Computed values

With r²SCAN+SOC, we obtain for orthorhombic MoZr2Ge6 (C222) an energy of formation of -0.37 eV per atom. With HSE, we obtain for cubic NiMnFe2 (Fm-3m) an energy of formation of 0.14 eV per atom. With r²SCAN, we obtain for tetragonal ScCuTe2 (I-42d) an energy of formation of -0.76 eV per atom. With LDA, we obtain for orthorhombic VOBr2 (Immm) (moments aligned ferromagnetically) (remark: doubtful: it includes the strain energy of another functional's geometry) an energy of formation of -1.92 eV per atom. With LDA, we obtain for ScSeS (P-1) an energy of formation of -1.71 eV per atom. With GGA-PBEsol, we obtain for Pb2TiO4 (I4/mmm) an energy of formation of -1.99 eV per atom. With r²SCAN, we obtain for monoclinic AlGaBP3 (Cm) an energy of formation of -0.43 eV per atom. With RPA@r²SCAN, we obtain for CoNiC2 (Pm) (remark: doubtful: it includes the strain energy of another functional's geometry) an energy of formation of 0.67 eV per atom.